Computed values

We ran r2SCAN on a (110) slab of SrCa(O2)2 (#123) (remark: perhaps lowered by a distortion) and found that its surface energy γ is 0.58 J m⁻².